Ti4GaAs [P4/mcc] by DFT (r2SCAN) -> electrons per atom (filled shells, Ti 3d) 3.0, band centre from the Fermi level (filled shells, Ti 3d) -1.22 eV, electrons per atom (filled shells, Ga 4s) 1.1, band centre from the Fermi level (filled shells, Ga 4s) -6.80 eV, electrons per atom (filled shells, Ga 4p) 2.7, band centre from the Fermi level (filled shells, Ga 4p) -2.60 eV